First-principles data

CoMgO2 (P21/m, No. 11) by r²SCAN+U → formation energy -2.14 eV/atom
TaSbO4F2 (Imma) by DFT (r2SCAN) → formation energy -2.40 eV/atom
HgN2Si (Pna21, No. 33) by DFT (r2SCAN) → formation energy -0.34 eV/atom
AuClF (I-42d) by rev-vdW-DF2 → formation energy -0.61 eV/atom
Be3GeLi2N4 (R3m, No. 160) by DFT (r2SCAN) → formation energy -0.78 eV/atom
Ba3Br2Gd2O5 (I4/mmm, No. 139) by r²SCAN+rVV10 → formation energy -3.19 eV/atom
U2O2S (P-3m1) by DFT (r2SCAN) → formation energy -2.97 eV/atom
potassium cobalt fluoride (KCoF3) (P4/mmm, No. 123) by DFT (PBE) → formation energy -2.17 eV/atom
Li2Na2P2Sr (R-3m, No. 166) by DFT (r2SCAN) → formation energy -0.82 eV/atom
AlCu2GaS4 (I-4, No. 82) by DFT (r2SCAN) → formation energy -0.84 eV/atom
B4Co4Lu (P42/nmc, No. 137) by DFT (PBE) → formation energy -0.51 eV/atom
chalcopyrite As2MnSn by DFT (r2SCAN) → formation energy -0.23 eV/atom
Ba2O6PaSc (Fm-3m, No. 225), spin polarisation off by r²SCAN+U → formation energy -3.73 eV/atom
B6Ba2O12Zn (P-1, No. 2) by DFT (r2SCAN) → formation energy -2.72 eV/atom
Na4NiO4 (P42/nmc, No. 137) by DFT (r2SCAN) → formation energy -1.26 eV/atom
CrVCl6 (R-3) by DFT (PBE) → formation energy -1.12 eV/atom